Si3N4/Al0.25Ga0.75N (polar faces), N atom (bonded to 2 Si at 1.66 to 1.71 Å with an angle of 151°; 2.8 Å from the defect's centre; 1.4 Å into the amorphous Si3N4 from the interface at the N face (000-1) of Al0.25Ga0.75N) at an N dangling bond (backed by two Ga and one Al) (charge -1; 0.7 Å into the Al0.25Ga0.75N from the interface at the N face (000-1) of Al0.25Ga0.75N) in a stack by HSE06 ΔSCF (remark: atoms' shifts narrowly missed their lab check; one small model of the interface; the defect has rebonded away from its first site) → N 1s core-level shift relative to the same atom in the defect-free structure -0.73 eV
low-cristobalite SiO2(101) (single-silanol coverage: 4.9 nm⁻²), band of the antisymmetric Si-O stretch of O bonded to two Si (one mode per cell) at the reacting site after the step O-SiMe3* + SiH2Cl2 → O-SiH2Cl* + SiMe3Cl (earlier: SiMe3(NMe2) binds at O-H and loses NMe2 as HNMe2), 1.6 nm² cell by rev-vdW-DF2 (remark: the product may have lower forms) → average interatomic distance in the bonds that stretch 1.626 angstrom
LiTaO3 (10-11) surface in R3c, LiNbO3-type structure, 16.9 Å slab, with a stepped cut in a cell of 5.47 × 9.09 Å at 86°, on one of the slab's two faces, for the Li atom 0.71 Å below the outermost atom by r²SCAN (remark: may depend on the slab's thickness; the slab may have begun to change phase, so it may depend on the thickness) → QTAIM atomic charge 0.92 e, minimum Li-O distance 1.887 angstrom
adsorbate-free Ru(0001), band of the symmetric Ru-C stretch of CH3 bonded to three Ru (2 modes per cell) at the reacting site before the step AlMe2* → AlMe* + Me* (earlier: AlMe3 monomer dissociates at its bond to Me), 1.0 nm² cell by GGA-PBEsol (remark: such values missed their lab check in r2SCAN+rVV10; one Me had left the Al atom beforehand, which the equation doesn't show; other bonds also changed, which the equation doesn't show) → intensity-weighted average harmonic wavenumber 407 cm^-1
SiC in F-43m, Si-site Nb at the 30° C-core Shockley partial, Burgers vector 1/6⟨112⟩, line along ⟨110⟩, glide plane (111), core structure: glide set, with its core atoms paired along the line, one defect per 12.3 Å of line by r²SCAN (remark: not checked against measurements) → core-site defect level (+1/-1) above bulk Ev 1.25 eV
bare NiSi(010), in the setting Pnma, whose b is the shortest axis, Co atom (bonded to 3 C, and to 2 Si and 2 Ni of the surface) of intact adsorbed CoCp(CO)2, coverage 0.89 per nm² by r2SCAN ΔSCF on r2SCAN+rVV10 geometries (remark: not checked against measurements; the thin slab distorts; the surface is metastable, as it has a lower form; partly dissociated, with a bond stretched by over 18%; less sure for a transition metal in a compound) → core-level Co 2p3/2 binding-energy shift (relative to Co bonded to 7 C in gaseous CoCp(CO)2, after adding the adsorbate-free surface's work function) -2.76 eV, initial-state part of the Co 2p3/2 shift (relative to Co bonded to 7 C in gaseous CoCp(CO)2, after adding the adsorbate-free surface's work function) 0.16 eV, final-state (screening) part of the Co 2p3/2 shift (relative to Co bonded to 7 C in gaseous CoCp(CO)2, after adding the adsorbate-free surface's work function) -2.92 eV
gaseous ZrCl4(NHMe2), name: tetrachloro(dimethylamine)zirconium by G0W0@ωB97X-D3(BJ)//ωB97X-D3(BJ) (remark: not checked against measurements) → ionisation energy of occupied level 7, counted from the highest, degenerate levels grouped 13.3 eV, ionisation energy of occupied level 8, counted from the highest, degenerate levels grouped 14.3 eV, ionisation energy of occupied level 9, counted from the highest, degenerate levels grouped 14.6 eV, ionisation energy of occupied level 10, counted from the highest, degenerate levels grouped 15.1 eV, ionisation energy of occupied level 11, counted from the highest, degenerate levels grouped 16.4 eV, ionisation energy of occupied level 12, counted from the highest, degenerate levels grouped 17.0 eV
ordered Hf0.5Zr0.5O2 in Pc, nearest-neighbor Sc_Hf–v_O pair, polar orthorhombic phase, Hf and Zr in alternate (001) planes, charge 0, spin 1/2, on the O site with 2 Hf and 1 Zr at a mean 2.11 Å, about C1 symmetry, nucleus: Hf with 6 O at 2.02 to 2.22 Å, 3.61 Å from the atom with the most spin by DD-PBE0 on HSE06 geometries (remark: the isotropic part lacks core polarization) → A_iso(¹⁷⁷Hf) 60.3 MHz, ¹⁷⁷Hf anisotropic hyperfine parameter b (A∥ = a + 2b) 8.14 MHz
ZrSiO4 in I41/amd, Au_Zr by DD-RSH-CAM (remark: spin-orbit coupling matters here, and is left out; less sure for a partly filled d or f shell) → (+2/0) transition level above the valence band 1.74 eV, (+2/0) transition level below the conduction band 6.25 eV, (0/-1) acceptor level above the valence band 2.40 eV, (0/-1) acceptor level below the conduction band 5.60 eV, (-1/-2) double acceptor level above the valence band 3.10 eV, (-1/-2) double acceptor level below the conduction band 4.90 eV
rutile GeO2 in P42/mnm, N on O's site next to N on O's site, charge -1, C1 symmetry, atom: the defect's N with the shorter distance to its nearest Ge, with 3 Ge as neighbours by r²SCAN → single-atom spring constant k_max along the stiffest direction with all other atoms clamped 41.0 eV/Å², intermediate principal value of the onsite force-constant tensor Φii (all other atoms clamped) 28.1 eV/Å², smallest eigenvalue of the on-site force-constant matrix with all other atoms held fixed 7.70 eV/Å²
H interstitial in amorphous In-W-Zn-O (In:W:Zn = 3:1:2), mean over sites by r²SCAN (remark: a learned potential made the glass; not checked against measurements) → energy change from the hydride to a hydroxyl with two neighboring trapped electrons at charge -1 -0.52 eV
Pt2Al3 in P-3m1, free-standing 0.21 nm thick (01-12) film, 3 atomic layers by RPBE on rescaled r2SCAN geometries (remark: this method missed its lab check on elements' work functions; may not be converged in k-points) → WF 4.57 eV
a-InZnO (In:Zn = 1:2), Zn atom (bonded to 4 O; 2.75 Å from the defect) at an O vacancy holding two H (charge +2; as one H on metal and a hydroxyl; the missing O was bonded to 1 In and 3 Zn; nearest metals Zn at 1.7 Å, In at 1.9 Å, Zn at 2.2 Å, Zn at 2.7 Å and In at 3.3 Å) by r²SCAN (remark: such values missed their lab check; a learned potential made the glass) → C_Q(⁶⁷Zn) 25.0 MHz, ηQ 0.44
cluster of 2 Al atoms on the bare RuO2(110) surface, unreacted with the surface by GGA-PBEsol (remark: the same calculation in r2SCAN+rVV10 missed its lab check; rests on an intact structure that is metastable against reacting with the surface; the slab's magnetism may be an artefact; the heaped form may be barely stable, or a saddle) → energy of the heaped or upright form relative to the flat-lying form 3.65 eV
amorphous In-Ga-Zn oxide (In:Ga:Zn = 2:1:2), Zn atom (bonded to 4 O; to 5 O without the defect; 2.80 Å from the defect) at an O vacancy (charge +2; the missing O was bonded to 2 In and 1 Zn; nearest metals In at 1.7 Å, In at 2.4 Å, Zn at 2.8 Å, Ga at 3.1 Å and Zn at 3.5 Å) by LAK on r2SCAN geometries (remark: such values missed their lab check; a learned potential made the glass) → C_Q(⁶⁷Zn) 11.4 MHz
heavily doped GaSb (F-43m) with 3.12% substitution of Ga by Si ([Si] = 5.5×10²⁰ cm⁻³), periodic array of neutral dopants, at the undoped r2SCAN+rVV10 lattice, no spin-orbit coupling by TASK on r2SCAN geometries (remark: not checked against measurements) → number of delocalised electrons contributed per dopant 1
wurtzite Ga0.67Sc0.33N(0001) film sandwiched between Rh-terminated RhAl(001) electrodes under short-circuit conditions, 8 cation planes thick, ordered alloy with zigzag chains of the rarer cation, CsCl-type RhAl strained to fit the film, abrupt single-domain model, at the interface that the polarization points away from by r2SCAN+rVV10 (remark: not checked against measurements) → interfacial N–Rh contact density (N in the film, Rh in the electrode) 11.7 per nm², shortest distance from a film nitrogen atom to an electrode rhodium atom 2.02 angstrom, ⟨d⟩ of N(film)–Rh(electrode) contacts 2.12 angstrom, interfacial Ga–Rh contact density (Ga in the film, Rh in the electrode) 10.6 per nm², shortest distance from a film gallium atom to an electrode rhodium atom 2.73 angstrom, ⟨d⟩ of Ga(film)–Rh(electrode) contacts 2.99 angstrom
zinc-blende Ge0.5Si0.5 in F-43m, Re_Si, ordered model, charge -1 by PBEsol (partly with r2SCAN force constants) + T-matrix (remark: not checked against measurements; the real, disordered material conducts heat much less well) → lowest phonon resonance frequency (sharp or broad resonance) in the scattering phase shifts 1.8 THz
polar orthorhombic Hf0.75Zr0.25O2 (space group 29) with cation-site Ba at 6.25% and compensating O vacancies on 3.12% of the O sublattice, stress-free, one quasi-random Hf23Zr7Ba2O62 cell, single domain, axis 1 the long one and 3 along the polarization as counted from fluorite by r²SCAN (remark: not checked against measurements) → piezoelectric charge coefficient (d33) -1.9 pm/V, piezoelectric charge coefficient (d31) -3.4 pm/V, piezoelectric charge coefficient (d32) -3.9 pm/V, piezoelectric charge coefficient (d15) -5.4 pm/V, piezoelectric charge coefficient (d24) 5.0 pm/V, d33,f piezo coefficient of a clamped thin film (c-axis direction) -4.11 pm/V
acid dissociation [Ge(H2PO4)2(OH)2(H2O)] ⇌ [Ge(H2PO4)2(OH)3]⁻ + H⁺ in water, ligand, in any protonation state: phosphate by LC-ωPBE-D3(BJ)/SMD//B3LYP-D4 with no outer waters and a literature proton hydration energy (remark: the same calculation in ωB97M-V/SMD missed its lab check; the method's mean absolute error on like measurements is 4.1 log units) → dissociation constant (pKa, 25 °C) -2.0
hexagonal La2O3, nearest-neighbor Al_La–Y_La pair, charge -1, spin 1/2, about Cs symmetry, nucleus: La with 7 O at 2.36 to 2.72 Å, 6.96 Å from the atom with the most spin by DD-PBE0 on HSE06 geometries (remark: the isotropic part lacks core polarization) → isotropic part of the ¹³⁹La hyperfine tensor 12.5 MHz, anisotropic ¹³⁹La hyperfine coupling constant b (A∥ = a + 2b) -0.29 MHz
hydroxylated bixbyite In2O3(111) surface with 3.4 bridging OH/nm², band of the rock of CH3 bonded to Si (mixed with the antisymmetric Si-C stretch of CH3 bonded to Si; the 3rd highest in wavenumber of 3 such; 2 modes per cell) at the reacting site after the step O-H* + SiMe3(NMe2) → O-SiMe3* + HNMe2, 1.8 nm² cell by r2SCAN+rVV10 (remark: such values missed their lab check in r2SCAN+rVV10; noisy force constants; the product may have lower forms) → intensity-weighted average harmonic wavenumber 670 cm^-1, harmonic wavenumber after deuteration (H → D) 526 cm^-1
amorphous In-Ga-Zn oxide (In:Ga:Zn = 2:1:1), O atom (neighbours Ga at 1.90 Å (which has 4 O), In at 2.12 Å (5 O), In at 2.29 Å (6 O), In at 2.32 Å (5 O)), defect-free, quenched sample 5, 1 eV broadening, energy scale calibrated to ZnO's measured peak by r2SCAN with a full core hole (remark: not checked against measurements; a learned potential made the glass) → O K-edge XANES peak height (absolute cross section, peak 1 of 2) 1.14 Mb, O K-edge absorption cross section at the 2nd of 2 peaks 0.76 Mb
vapor-phase ligand metathesis of Mo(C2H5)Cl3 with Zn(C2H5)2 giving Mo(C2H5)2Cl2 and Zn(C2H5)Cl by PBE0-D3(BJ)//ωB97X-D3(BJ) (remark: not checked against measurements) → Δ‡H at 298 K (triplet PES, referenced to separated reactants) 2.8 kJ/mol